Calculated properties

According to PBEsol, CsCuC2 [P42/mmc] (-0.75% uniaxial strain along [110]) has a static dielectric constant ε$_{0}$ of 7.3. At the r2SCAN level, the lanthanum palladium copper germanide La$_{2}$PdCuGe$_{2}$ [P$\bar{6}$m2] (uniaxial strain ∥ [1$\bar{1}$00]: +2.4%) shows an average transverse strain of -0.794 %. At the HSE06 level, the magnesium cadmium zinc telluride MgCd$_{2}$Zn$_{3}$Te$_{6}$ [P3m1] shows a ΔE$_{f}$ of -0.67 eV per atom. At the r2SCAN level, Ba2SrPbSe4 [P2/m] shows a static dielectric constant ε$_{0}$ of 23.4. At the HSE06 level, Cu$_{2}$CdSiSeSTe$_{2}$ [P1] shows a D$_{calc}$ of 5.382 g/cm3, a nearest-neighbor distance averaged over all atoms of 2.366 Å, an a-axis length of 5.877 Å, a unit cell dimension b of 5.897 Å, a lattice parameter c of 6.925 Å and an average bond length from S to its 4 closest atoms of 2.354 Å. According to PBEsol, GeO$_{2}$ [P1] (remark: doubtful) has a nearest-neighbor distance averaged over all atoms of 1.750 Å and an average distance from the Ge site to its 4 nearest neighbors of 1.755 Å. According to MS0, intermetallic Sr$_{2}$CdBi$_{2}$ [Cmc2$_{1}$] (cell parameters taken from Sr$_{2}$CdSb$_{2}$) has a calculated bandgap of 0.18 eV. According to HSEsol, intermetallic ZrPtZn [P$\bar{6}$2m] (remark: without LO-TO splitting) has a top zone-centre optical mode of 224 cm^-1. According to PBEsol, HfZrGe$_{2}$O$_{8}$ [I$\bar{4}$m2] (+1.5% (100) biaxial strain) has a softest optical mode frequency at q = 0 (negative if unstable) of 119.5 cm^-1, an average high-frequency dielectric constant of 4.490 and a polarization-averaged long-wavelength refractive index of 2.119. According to r2SCAN+SOC, the potassium zirconium fluoride KZrF$_{5}$ [Immm] (ε$_{biax}$ = -1.5% in the (001) plane, all other strains zero) has a strain energy E$_{s}$ of 3.365 meV per atom and an average in-plane stress (tensile positive) of -1.866 GPa. At the PBEsol+DMFT level, intermetallic Co$_{4}$Hf$_{3}$V [Im$\bar{3}$m] shows a max. long-lived d moment (PM state) of 1.667 μB, a maximum equal-time d-shell moment of 2.415 μB and a ratio of the quasiparticle effective mass to the band mass of 2.396. According to r2SCAN, KNaAg$_{2}$C$_{4}$N$_{4}$ [P2/m] (at a pressure of 6 GPa) has a calculated bandgap of 2.60 eV.